Compound	Symmetry	Functional	Remark	Heat of formation [eV per atom]
RbK3In4Pb2Sn2	I4mm	r2SCAN+rVV10	-	-0.31
Sc2ZnIn	P4/mmm	LDA	-	-0.48
hexagonal Cu2 Ga2 La1 Zr1	P6̄m2, #187	r²SCAN	-	-0.52
Au2B	P63/mmc	MS-B86bl	-	0.44
Ta3TiC4	Pmmm	LDA	-	-0.77
tetragonal Cu1 Mo2	I4/mmm, #139	PET-MAD-S 1.6 (machine-learned potential)	-	0.26
trigonal Bi1 Co1 In2 Sn1	P3m1, #156	PET-OMat-S (machine-learned potential)	-	0.18
trigonal Ag2 Ga1 In1 O4	P3̄m1, #164	GGA-PBEsol	-	-1.17
monoclinic Mg1 Se4 W1	P2/c, #13	LDA	-	-0.43
rhombohedral Al1 Er1 O3	R3̄c, #167	SevenNet-0 (machine-learned potential)	-	-3.34
tetragonal Ca1 Lu1 Rh2	P4/mmm, #123	r2SCAN+SOC	doubtful: it includes the strain energy of another functional's geometry	-0.70
Sn2GeSi	P-4m2	LDA	-	0.10
tetragonal ordered Hf₀.₅Ti₁.₅Pd	P4mm, #99	GGA-PBEsol	-	-0.47
tetragonal Rh1 W4	I4/m, #87	MS-PBEl	doubtful: it includes the strain energy of another functional's geometry	0.15
tetragonal ordered PdGe₀.₄Si₀.₆	P4/mmm, #123	r²SCAN	-	-0.21
hexagonal Au1 Br2 K1	P6₃/mmc, #194	PET-MAD-S 1.6 (machine-learned potential)	-	-1.12
rhombohedral Ag2 I6 Te1	R3̄, #148	r2SCAN+D3(BJ)	-	-0.44
tetragonal Ca1 Ga1 Rh2 Si1	I4mm, #107	HSE	-	-1.01
orthorhombic B2 Cr1 Fe1	Amm2, #38	SevenNet-l3i5 (machine-learned potential)	-	-0.48
rhombohedral Br3 Sr1 Tl1	R3c, #161	GGA-PBEsol	-	-1.71
Ag2CuMg	Pmm2	r²SCAN	-	-0.02
GaBiIn2S6	Cm	r2SCAN+D3(BJ)	-	-0.68
trigonal Al2 Mg1 Pt2 Y1	P3̄m1, #164	GGA-PBEsol	-	-0.96
tetragonal Mg2 Pd1 Y3	P4/mmm, #123	TPSS	doubtful: it includes the strain energy of another functional's geometry	-0.34